Calculated properties

α-CsReO4 [I41/amd] (at 8 GPa) was studied in PET-OMat-S (machine-learned potential), where its volume per atom equals 17.9 Å3/atom.